First-principles data

B-doped Σ5 (001) twist grain boundary of bcc Mo, interstitial, 2.01 solute atoms per nm²
functional: r²SCAN
minimum B–Mo separation: 2.17 Å
B solute Bader net charge: -1.09 e
additional expansion perpendicular to the boundary plane vs. the clean boundary: 0.12 Å

Si(100)-(2×1):H with H–Si–Si–H dimers, N atom (in C6H19AlN3; bonded to H, 2 C and Al) of reacted Al(NMe2)3 (turned into C6H19AlN3 (with H from the slab, on Si)), coverage 0.85 per nm²
functional: PBEsol ΔSCF on r2SCAN+rVV10 geometries
remark: its lab check passed, but had no case like this; other products may be lower
N 1s binding energy (referenced to the vacuum level of the adsorbate-free surface, calibrated to one measured line): 405.54 eV

hydrolytic cleavage by H$_3$O⁺(aq) of the Si–O bond in Si(OCH$_2$CH$_3$)$_3$-OCH$_2$CH$_3$, 3 further explicit waters, etchant at 1 mol/L, associative path
functional: ωB97M-V/SMD//B3LYP-D4
remark: this method missed its lab check; probably too high, as the hydronium must stay beside the bond
activation free energy at 25 °C (largest rise from the reactants or any earlier minimum): 78.6 kJ/mol
common logarithm of the transition-state theory (TST) rate per bond per second in 1 molar etchant at 25 °C: -1.0
log_10 of the second-order transition-state theory rate constant per bond in M⁻¹ s⁻¹ (25 °C, dilute limit): -1.0

bare TiN(100) compared with a-Si$_3$N$_4$ terminated by 4.3 NH$_2$ and 4.3 NH groups per nm², initial uptake of RuO4 after the inhibitor pyridine (100 Pa; a layer with a one-molecule gap in each cell wherever it stays), precursor at 10 Pa
functional: transition-state theory on rev-vdW-DF2//r2SCAN+rVV10 (no better than guessing on published processes)
remark: this method missed its lab check on sticking probabilities; first steps on ideal surfaces, not a film's selectivity; one patch of a glass that a learned potential made; the limits are for a further step that takes 1 s or no time; the slab has a lower form; this approach missed its lab check on selectivity; uptake on TiN(100) may be too high
lower-bound log₁₀ uptake-rate ratio, TiN(100)/Si$_3$N$_4$, at 350 °C: 7.8
upper estimate of the log10 relative uptake rate, TiN (100) versus Si$_3$N$_4$, at 350 °C: 10.1

Cu_5 on a bare (110)-oriented rutile TiO$_2$ substrate, lowest form found, unreacted with the surface
functional: rev-vdW-DF2
remark: the same calculation in r2SCAN+rVV10 missed its lab check; depends on the slab's thickness
energy gain per atom on clustering of isolated adatoms (positive if clustering is favourable): 0.67 eV
formation energy per atom relative to the bulk metal: 1.10 eV
binding energy per atom relative to free atoms (positive = bound): 2.50 eV
reaction energy for dissociation into adsorbed fragments of 3 and 2 atoms: 1.20 eV

reactant complex of the gas-phase reaction Ru(cyclo[CHCHCHCHN])(EtCp) + SiF(OSiH3)3 → Ru(EtCp)F + Si(OSiH3)3(cyclo[NCHCHCHCH]), singlet; second reactant: a molecular model of a fluoride; surface modeled: silica
functional: ωB97M-V//ωB97X-D3(BJ)
remark: not checked against measurements
enthalpy at 298 K with respect to the infinitely separated reactants: -37.2 kJ/mol

clean (2×2)-reconstructed GaN(0001) with gallium adatoms, reaction N2H4(g) → NH2* + NH2* (dissociative adsorption; NH2 goes to the Ga rest atom and NH2 to the Ga adatom) at an adatom and the nearest rest atom (bare Ga and bare Ga), 1.05 nm² cell
functional: r2SCAN+rVV10
distance between N and Ga at the transition state, the shorter of two bonds the reaction forms: 2.03 Å
distance between N and Ga at the transition state, the longer of two bonds the reaction forms: 2.05 Å
transition-state interatomic distance of the N–N bond broken in the reaction: 1.78 Å
lower limit of the transition-state imaginary frequency: 781 cm⁻¹

the aqueous equilibrium C7H6O2 ⇌ C7H5O2⁻ + H⁺, ligand, in any protonation state: benzoate
functional: PBE0-D3(BJ)/SMD//B3LYP-D4 with 12 explicit outer waters
remark: the method's mean absolute error on like measurements is 1.6 log units
acid dissociation exponent at 25 °C: 3.0

amorphous Ga-Zn mixed oxide with a molar Ga-to-Zn ratio of 5:1, Ga atom (neighbours O at 1.82, 1.84, 1.85 and 1.88 Å; nearest metal Ga at 3.05 Å; 4.55 Å from the defect) at an O vacancy (charge +1; the missing O was bonded to 2 Ga and 1 Zn; nearest metals Ga at 1.5 Å, Zn at 2.3 Å, Ga at 2.4 Å, Ga at 3.0 Å and Zn at 3.5 Å)
functional: LAK on r2SCAN geometries
remark: a learned potential made the glass; this form is never the stable one in HSE06
s-orbital spin population in the atom's PAW sphere: 0.003 electrons
α minus β p-electron population in the atom's PAW sphere: 0.004 electrons
d-projected spin population within the atomic PAW sphere: 0.001 electrons

InGaZnO$_4$ (P2/m), point defect Zn$_{\mathrm{In}}$, with its cations ordered, in its lowest form at each charge
functional: HSE
remark: the supercell may bias an open shell's anisotropy; not checked against measurements
ΔE$_f$ (q = 0) at a hydrostatic volume change ΔV/V$_0$ = -1.5%: -78 meV
ΔE$_f$ (q = 0) at a hydrostatic volume change ΔV/V$_0$ = +1.5%: 70 meV
change in defect formation energy at -2% biaxial strain in the (001) plane for charge state 0: -231 meV
change in defect formation energy at +2% biaxial strain in the (001) plane for charge state 0: 154 meV
change in defect formation energy at -1% strain under uniaxial stress along [100], charge state 0: -18 meV
change in defect formation energy at +1% strain under uniaxial stress along [100], charge state 0: 12 meV

AuAl$_2$ (Fm-3m), C$_{\mathrm{i}}$ migration
functional: r2SCAN+rVV10 + harmonic transition-state theory on rescaled r2SCAN geometries and vibrations
remark: not checked against measurements
log10 of the diffusion coefficient in m²/s at 100 °C: -17.9
log10 of the diffusion coefficient in m²/s at 400 °C: -12.4
log10 of the diffusion coefficient in m²/s at 800 °C: -10.0
diffusion E$_a$ (local Arrhenius slope, 400 °C): 0.90 eV
log₁₀[D₀/(m² s⁻¹)] at 400 °C: -5.7

hydroxylated monoclinic ZrO2(-111), with 4.5 bridging OH per nm², surface Zr atom (bonded to 6 O, and to F of the adsorbate; 1.7 Å below the adsorbate-free surface's top heavy atom) beside reacted HF (split into F (on Zr) and H (on O)), coverage 0.75 per nm²
functional: PBEsol ΔSCF on r2SCAN+rVV10 geometries
remark: its lab check passed, but had no case like this; other products may be lower; less sure for a transition metal in a compound
Zr 3d5/2 relative binding energy (substrate line set to zero): 0.17 eV

IrAl (Pm-3m), free-standing (110) slab, 0.64 nm thick,, 3 atomic layers, with 7.9 Cl atoms/nm² adsorbed in an ordered layer on the top face
functional: PBEsol on rescaled r2SCAN geometries
remark: not checked against measurements; the adsorbed atoms are so close that they probably repel and overlap
[E(slab + n Cl) − E(slab) − (n/2) E(Cl$_2$)]/n without ZPE: -1.78 eV

bare r-SnO$_2$(110) (r = rutile), reaction Sn* + TiCl4(g) → [1 Ti in Sn's place]* + SnCl4(g) at a top Sn atom (originally bonded to 5 O), 1.29 nm² cell
functional: rev-vdW-DF2//r2SCAN+rVV10
remark: not checked against measurements; sensitive to the slab's thickness
calculated reaction energy of the conversion reaction: -0.74 eV

amorphous Si$_3$N$_4$, surface groups: 4.3 NH$_2$/nm² + 4.3 NH/nm², reaction N-H* + AlHMe2 → N-AlMe2* + H2 (AlHMe2 = hydridodimethylaluminium), 1.16 nm² cell, gas at 10 Pa
functional: transition-state theory on rev-vdW-DF2//r2SCAN+rVV10
remark: this method missed its lab check on sticking probabilities; a higher saddle may lie on the way; its edge-sharing tetrahedra may be unusually reactive; one patch of a glass that a learned potential made; the slab has a lower form
activation energy for reaction out of the adsorbed state from the Arrhenius equation at 250 °C: 0.59 eV
log10[k(250 °C)/s⁻¹] for the adsorbed precursor state reacting: 7.3
log10 of the reverse rate constant in s⁻¹ at 250 °C: 11.0
log10 of the reactive sticking probability at 250 °C: 0.0

t-phase Hf$_{0.5}$Zr$_{0.5}$O$_2$ (P42/nmc) with 6.25% Gd (cation-site basis) and 1.56% compensating O vacancies (O-site basis), clamped to the polar phase's (001) plane at 0% biaxial strain, in its own lowest orientation, one quasi-random Hf15Zr15Gd2O63 cell
functional: r2SCAN+rVV10
average effective coordination number of Gd: 7.7
average bond length of Gd: 2.351 Å
average effective coordination number of Hf: 6.4
average bond length of Hf: 2.127 Å
average effective coordination number of Zr: 6.4
average bond length of Zr: 2.144 Å

Ti solute at the fcc Ir Σ3 (111)[1-10] STGB (coherent twin), substituting for Ir, 1.3 solute atoms per nm²
functional: LAK + Landauer transport
remark: the same calculation in r2SCAN missed its lab check on pure metals' clean boundaries; may not be converged
added area-specific resistance vs. the undoped boundary: 0.0993 fΩ m²
specific resistance (resistance × area): 0.199 fΩ m²
⟨R⟩, average electron reflection probability: 27.0 %
ballistic Landauer conductance per unit area: 1.358 ×10¹⁵ S/m²

the gas-phase dissociative electron attachment e⁻ + MoOCl(OMe) → MoCl(OMe)⁻ + O
functional: r2SCAN-D4//ωB97X-D3(BJ)
remark: not checked against measurements
thermochemical threshold at 0 K: 5.42 eV

self-trapped-hole peroxide center with net charge +2 in amorphous In-Zn mixed oxide ([In]:[Zn] = 1:1), on atoms within a few Å of an O site at the top of the valence band, originally bonded to Zn at 2.00 Å, In at 2.09 Å, Zn at 2.09 Å, In at 2.17 Å, Fermi level at the conduction band minimum, against the perfect film
functional: r²SCAN
remark: a learned potential made the glass; not checked against measurements, and a related check on crystals missed; one site in one model
energy required to form the defect in charge state +2: 1.58 eV

4H-SiC(000-1), otherwise H-terminated, reaction SiH3Cl(g) → SiH3* + Cl* (dissociative adsorption) at two neighbouring top atoms (bare C and bare C), 0.98 nm² cell
functional: r2SCAN+rVV10
product-state bond length of the newly formed Si–C bond: 1.88 Å
product-state bond length of the newly formed Cl–C bond: 1.84 Å

gas-phase ion-pair formation e⁻ + SiCpMe3 → SiCpMe2⁺ + CH3⁻ + e⁻
functional: r2SCAN-D4//ωB97X-D3(BJ)
remark: not checked against measurements
thermochemical threshold at 0 K: 9.23 eV

Ba (Fm-3m), r2SCAN structure
functional: r2SCAN + Boltzmann transport with a constant mean free path
remark: not checked against measurements; the lattice has imaginary phonons at 295 K in one or more functionals
relative resistivity change in a transverse magnetic field (orbital effect, averaged over three axes, B times mean free path of 100 T nm): 4.1 %
relative resistivity change in a transverse magnetic field (orbital effect, averaged over three axes, B times mean free path of 1000 T nm): 140 %
orbital Δρ$_∥$/ρ$_0$ averaged over three axes at Bℓ = 100 T·nm: 4.0 %
orbital Δρ$_∥$/ρ$_0$ averaged over three axes at Bℓ = 1000 T·nm: 89 %

the aqueous cleavage of the Al-Sb bond of Al(OH)2(H2O)-SbH2 (a cluster model of AlSb) by H3PO4, 3 further explicit waters, etchant at 1 mol/L, a path on which the metal first binds the new group
functional: ωB97M-V/C-PCM//B3LYP-D4
remark: this method missed its lab check; includes the metal's uptake of water; the metal may hold too few waters
Gibbs free energy of the reactant complex relative to the separated reactants at 25 °C: -18.9 kJ/mol
relative Gibbs energy of TS1 (Al-O formation, 25 °C, separated reactants taken as zero): 12.4 kJ/mol
G(first intermediate) − G(separated reactants) at 25 °C (intermediate with the bond intact and a new non-water group on the metal): -53.7 kJ/mol
Gibbs energy of the Al–Sb cleavage transition state (TS2) at 25 °C measured from the reactants at infinite separation: -12.4 kJ/mol
Gibbs energy of the second intermediate relative to the separated reactants (with the bond broken and a new group other than water on the metal, 25 °C): -16.0 kJ/mol
relative Gibbs energy of the third transition state (hydrogen transfer, 25 °C, separated reactants = 0): -14.6 kJ/mol

bare (110) face of tungsten, reaction HfCp(NMe2)3 → C11H22HfN3* + H* (by C-H scission; HfCp(NMe2)3 = (cyclopentadienyl)tris(dimethylamido)hafnium) at a full inhibitor layer of C6H6 (bound by C6H6 → C6H5* + ½ H2; 2.7 per nm²), less one molecule per cell,, 1.48 nm² cell
functional: r2SCAN+rVV10
remark: not checked against measurements
transition-state energy relative to the separated reactants: -0.76 eV
energy barrier with respect to the adsorbed state: 1.44 eV
change in transition-state energy due to the inhibitor (inhibited − uninhibited, most favorable site on each): 2.46 eV
reaction energy with the products still adsorbed, referenced to the separated reactants: -2.09 eV